{"formula": "Ga3Bi2SbSe6Te3", "sg": "P31m", "xc": "r²SCAN+D3(BJ)", "remark": "doubtful: the cell and its end members may not have kept one structure", "energy of mixing from GaSbSe2Te and GaBiSe2Te in the P3m1 structure [meV/atom]": -1.006}